Formula; System; Theory; Result
gaseous SiMe3(iPr); name: isopropyltrimethylsilane; ωB97M-V//ωB97X-D3(BJ); "carbon 2p content of the orbital vacated by vertical electron removal 62 %; hydrogen 1s content of the orbital vacated by vertical electron removal 19 %; silicon 3p content of the orbital vacated by vertical electron removal 15 %; RMS radius of the orbital vacated by vertical ionization 1.9 angstrom"
gaseous CBr; name: bromomethylidyne radical; ωB97M-V//ωB97X-D3(BJ); "carbon 2p content of the orbital vacated by vertical electron removal 75 %; bromine 4p content of the orbital vacated by vertical electron removal 21 %; RMS radius of the orbital vacated by vertical ionization 1.4 angstrom"